Crystal; System; Theory; Remark; Result
wurtzite GaN with 33.3% Mg and 16.7% Nb on the cation sublattice; stress-free, one quasi-random Ga24Mg16Nb8N48 cell, lowest unconstrained path found for polarization reversal in 48 formula units; HSE06 on r²SCAN+rVV10 geometries; not checked against measurements; switching barrier 51.1 meV per formula unit
wurtzite polymorph of Al0.67Sc0.33N with P substituting for 8.33 of every 100 anions; stress-free, one quasi-random Al32Sc16P4N44 cell, lowest unconstrained path found for polarization reversal in 48 formula units; r²SCAN+rVV10; not checked against measurements; switching barrier 57.0 meV per formula unit
polar orthorhombic (Pca21) ZrO2 with Sc on 6.25% of the cation sites and compensating vacancies on 1.56% of the O sites; (111) film at -2% biaxial strain, one quasi-random Zr30Sc2O63 cell, uniform polarization reversal with oxygen crossing the cation planes, through Pbcm; HSE06 on r²SCAN+rVV10 geometries; not checked against measurements; switching barrier 151.3 meV per formula unit
ZrO2:Ce (Pca2₁, Ce on 6.25% of cation sites); (111) film at +3% biaxial strain, one quasi-random Zr30Ce2O64 cell, uniform polarization reversal through the tetragonal structure; r2SCAN meta-GGA; "not checked against measurements; probably an upper bound; the tetragonal structure is distorted"; switching barrier 6.7 meV per formula unit
polar orthorhombic (Pca21) Hf0.5Zr0.5O2 with Ca on 3.12% of the cation sites and compensating vacancies on 1.56% of the O sites; (001) film at +1% biaxial strain, one quasi-random Zr16Hf15CaO63 cell, uniform polarization reversal with the polar and spacer layers swapping roles; HSE06 on r²SCAN+rVV10 geometries; "not checked against measurements; may be too low, as this method's own top may lie elsewhere"; switching barrier 16.0 meV per formula unit
polar orthorhombic (space group No. 29) Hf0.5Zr0.5O2 co-substituted with Y (3.12% of cation sites) and Gd (3.12% of cation sites) plus compensating O-site vacancies (1.56% of O sites); stress-free, one quasi-random Hf15Zr15YGdO63 cell, uniform polarization reversal with the polar and spacer layers swapping roles; r²SCAN+rVV10; not checked against measurements; "switching barrier 48.7 meV per formula unit; energy of the reversed state relative to the start, with the dopants left in place 17.1 meV per formula unit; spontaneous polarization (half the charge switched along c) 48.5 μC/cm²"
ZrO2:Si (Pca2₁, Si on 6.25% of cation sites); (001) film at -1% biaxial strain, one quasi-random Zr30Si2O64 cell, lowest unconstrained path found for polarization reversal in 32 formula units; DFT-LDA; "not checked against measurements; the path passes a structure below both polar states"; switching barrier 0.3 meV per formula unit
Pca2₁ HfO2:N (3.12% anion-site substitution, 1.56% of O sites vacant for charge compensation); stress-free, Hf32O61N2 cell, uniform polarization reversal through the tetragonal structure; DFT-LDA; not checked against measurements; "switching barrier 63.9 meV per formula unit; energy of the reversed state relative to the start, with the dopants left in place 14.7 meV per formula unit; spontaneous polarization (half the charge switched along c) 52.6 μC/cm²"
polar orthorhombic (Pca21) HfO2 with Ba on 3.12% of the cation sites and compensating vacancies on 1.56% of the O sites; (111) film at -3% biaxial strain, one quasi-random Hf31BaO63 cell, uniform polarization reversal with oxygen crossing the cation planes, through Pbcm; r²SCAN+rVV10; not checked against measurements; "switching barrier 123.6 meV per formula unit; energy of the reversed state relative to the start, with the dopants left in place -9.6 meV per formula unit; spontaneous polarization (half the charge switched along c) 61.5 μC/cm²; spontaneous polarization (normal to the film) 37.0 μC/cm²"
wurtzite GaN with 16.7% Mg and 8.33% Nb on the cation sublattice; stress-free, one quasi-random Ga36Mg8Nb4N48 cell, uniform polarization reversal through the layered hexagonal structure; DFT (PBEsol); not checked against measurements; "switching barrier 296.7 meV per formula unit; energy of the reversed state relative to the start, with the dopants left in place 4.5 meV per formula unit; spontaneous polarization (half the charge switched along c) 128.6 μC/cm²"
polar o-Hf0.5Zr0.5O2 co-doped with cation-site Ga (6.25%) and anion-site F (3.12%); stress-free, one quasi-random Hf15Zr15Ga2O62F2 cell, uniform polarization reversal through the tetragonal structure; DFT-LDA; "not checked against measurements; the tetragonal structure is distorted"; "switching barrier 49.7 meV per formula unit; energy of the reversed state relative to the start, with the dopants left in place 24.8 meV per formula unit; spontaneous polarization (half the charge switched along c) 49.6 μC/cm²"
polar orthorhombic (Pca21) Hf0.5Zr0.5O2 with Yb on 6.25% of the cation sites and compensating vacancies on 1.56% of the O sites; stress-free, one quasi-random Hf15Zr15Yb2O63 cell, lowest unconstrained path found for polarization reversal in 32 formula units; DFT-LDA; not checked against measurements; switching barrier 34.0 meV per formula unit
polar orthorhombic (Pca21) HfO2 with Bi on 12.5% of the cation sites and compensating vacancies on 3.12% of the O sites; stress-free, one quasi-random Hf28Bi4O62 cell, lowest unconstrained path found for polarization reversal in 32 formula units; HSE06 on r²SCAN+rVV10 geometries; not checked against measurements; switching barrier 28.9 meV per formula unit
polar orthorhombic (Pca21) ZrO2 with In on 6.25% of the cation sites and compensating vacancies on 1.56% of the O sites; stress-free, one quasi-random Zr30In2O63 cell, uniform polarization reversal with the polar and spacer layers swapping roles; r²SCAN+rVV10; not checked against measurements; "switching barrier 35.4 meV per formula unit; energy of the reversed state relative to the start, with the dopants left in place 9.4 meV per formula unit; spontaneous polarization (half the charge switched along c) 49.6 μC/cm²"
polar orthorhombic (Pca21) Hf0.5Zr0.5O2 with La on 6.25% of the cation sites and compensating vacancies on 1.56% of the O sites; stress-free, one quasi-random Hf15Zr15La2O63 cell, lowest unconstrained path found for polarization reversal in 32 formula units; HSE06 on r²SCAN+rVV10 geometries; not checked against measurements; switching barrier 52.8 meV per formula unit
polar orthorhombic (Pca21) Hf0.5Zr0.5O2 with Sn on 6.25% of the cation sites; stress-free, one quasi-random Hf15Zr15Sn2O64 cell, lowest unconstrained path found for polarization reversal in 32 formula units; r2SCAN meta-GGA; not checked against measurements; switching barrier 61.6 meV per formula unit
polar orthorhombic (Pca21) HfO2 with Ca on 3.12% of the cation sites and compensating vacancies on 1.56% of the O sites; (111) film at -3% biaxial strain, one quasi-random Hf31CaO63 cell, uniform polarization reversal with the polar and spacer layers swapping roles; HSE06 on r²SCAN+rVV10 geometries; not checked against measurements; switching barrier 32.5 meV per formula unit
polar o-ZrO2 co-doped with cation-site Gd (6.25%) and anion-site F (3.12%); stress-free, one quasi-random Zr30Gd2O62F2 cell, lowest unconstrained path found for polarization reversal in 32 formula units; HSE06 on r²SCAN+rVV10 geometries; not checked against measurements; switching barrier 35.2 meV per formula unit
wurtzite-structure Al0.75Sc0.25N with 8.33% of its cation sites occupied by La; (0001) film at +2% biaxial strain, one quasi-random Al32Sc12La4N48 cell, lowest unconstrained path found for polarization reversal in 48 formula units; DFT-LDA; not checked against measurements; switching barrier 48.5 meV per formula unit
polar orthorhombic (Pca21) ZrO2 with Ni on 6.25% of the cation sites and compensating vacancies on 3.12% of the O sites; stress-free, one quasi-random Zr30Ni2O62 cell, uniform polarization reversal with the polar and spacer layers swapping roles; HSE06 on r²SCAN+rVV10 geometries; not checked against measurements; switching barrier 28.9 meV per formula unit
polar orthorhombic (Pca21) Hf0.25Zr0.75O2; stress-free, one quasi-random Zr24Hf8O64 cell, uniform polarization reversal through the tetragonal structure; r²SCAN+rVV10; not checked against measurements; "switching barrier 51.6 meV per formula unit; spontaneous polarization (half the charge switched along c) 53.7 μC/cm²"
polar orthorhombic (Pca21) Hf0.5Zr0.5O2 with Mn on 6.25% of the cation sites and compensating vacancies on 3.12% of the O sites; stress-free, one quasi-random Hf15Zr15Mn2O62 cell, uniform polarization reversal through the tetragonal structure; DFT (PBEsol); not checked against measurements; "switching barrier 41.6 meV per formula unit; energy of the reversed state relative to the start, with the dopants left in place 21.1 meV per formula unit; spontaneous polarization (half the charge switched along c) 46.5 μC/cm²"
polar orthorhombic (Pca21) ZrO2 with Gd on 6.25% of the cation sites and compensating vacancies on 1.56% of the O sites; (001) film at +3% biaxial strain, one quasi-random Zr30Gd2O63 cell, uniform polarization reversal with the polar and spacer layers swapping roles; r²SCAN+rVV10; "not checked against measurements; the path passes a structure below both polar states"; switching barrier 5.9 meV per formula unit
polar orthorhombic (Pca21) HfO2 with Al on 6.25% of the cation sites and compensating vacancies on 1.56% of the O sites; (111) film at 0% biaxial strain, one quasi-random Hf30Al2O63 cell, uniform polarization reversal through the tetragonal structure; DFT (PBEsol); "not checked against measurements; the tetragonal structure is distorted"; "switching barrier 51.8 meV per formula unit; energy of the reversed state relative to the start, with the dopants left in place 34.0 meV per formula unit; spontaneous polarization (half the charge switched along c) 45.3 μC/cm²"